Computed values

DFT (PBEsol) run on GeHfPZr (space group R3m) finished: θD from the mean sound velocity = 276.8 K
DFT (PBEsol) run on AlCuPtZr (space group F-43m) finished: θD from the mean sound velocity = 225.8 K
DFT (PBEsol) run on IrScSn (space group F-43m) finished: θD from the mean sound velocity = 244.3 K
MACE-MPA-0 (machine-learned potential) run on Au4MoRu4Ta3 (space group Imm2) finished: θD from the mean sound velocity = 241.1 K
SevenNet-l3i5 (machine-learned potential) run on AsCa2F (space group Pmmn) finished: θD from the mean sound velocity = 342.1 K
SevenNet-0 (machine-learned potential) run on AgKO2S2Zn3 (space group Cm) finished: θD from the mean sound velocity = 240.7 K
hybrid DFT (HSE06) run on LaPtTe (space group P-6m2) finished: θD from the mean sound velocity = 238.8 K
DFT (PBEsol) run on MoNbTaW (space group P4mm) finished: θD from the mean sound velocity = 326.1 K
DFT (PBEsol) run on IrLiSe2 (space group P-3m1) finished: θD from the mean sound velocity = 279.1 K
DFT (PBEsol) run on FPdS2 (space group C2221) finished: θD from the mean sound velocity = 304.3 K
SevenNet-l3i5 (machine-learned potential) run on AuHNaPS4 (space group P1) finished: θD from the mean sound velocity = 114.6 K
DFT (PBEsol) run on NiSiY (space group P-6m2) finished: θD from the mean sound velocity = 372.2 K
DFT (PBEsol) run on AlC4Hf2Nb (space group Pmmm) finished: θD from the mean sound velocity = 619.6 K
DFT (PBEsol) run on SrPbCdO2Br2 (space group Cm) finished: θD from the mean sound velocity = 196.3 K
DFT (PBEsol) run on Al2Au2InNiTi3 (space group Amm2) finished: θD from the mean sound velocity = 330.8 K
DFT (PBEsol) run on Mg6S2SeTe3 (space group P1) finished: θD from the mean sound velocity = 226.3 K
DFT (PBEsol) run on CaMgLaGa (space group F-43m) finished: θD from the mean sound velocity = 274.7 K
DFT (PBEsol) run on Cu2MgRh (space group I-4m2) finished: θD from the mean sound velocity = 353.2 K
PET-OMAD-S (machine-learned potential) run on Ag2AlBSe4 (space group I-4) finished: θD from the mean sound velocity = 217.7 K
DFT (r2SCAN) run on MgNi2Ta (space group P4/mmm) finished: θD from the mean sound velocity = 336.2 K
DFT (PBEsol) run on InNiRuSc (space group F-43m) finished: θD from the mean sound velocity = 363.1 K
DFT (PBEsol) run on CaLaMg4 (space group Immm) finished: θD from the mean sound velocity = 261.9 K
DFT-LDA run on OS2W (space group P6/mmm) finished: θD from the mean sound velocity = 430.8 K
AM05 run on Sr2SbCl (space group R-3m) finished: θD from the mean sound velocity = 194.1 K